Calculated properties

| formula | symmetry | method | remark | alloy formation enthalpy from the Pmn21 parent compounds Cd4OS3 and Cd4OSe3 [meV/atom] |
|---|---|---|---|---|
| monoclinic Cd8O2SeS5 | Pm | WC | doubtful: it includes the strain energy of another functional's geometry | -0.111 |